r²SCAN with HSE06 band edges run on 3C-SiC (space group F-43m), I on C's site (remark: an unsure finite-size correction) finished: ZPL for capture of a valence-band hole (initial charge state +2) = 1.42 eV, relaxation energy for hole capture in charge state +2 = 0.15 eV, average phonon energy ⟨ħω⟩ for hole trapping at a defect of charge +2 = 77 meV, lower-bound Huang-Rhys factor for capture of a hole by the defect with charge +2 = 1.9, classical activation barrier to radiationless hole capture at a centre of charge +2 = 2.70 eV, emission linewidth at 300 K for hole capture by the +2 charge state = 0.27 eV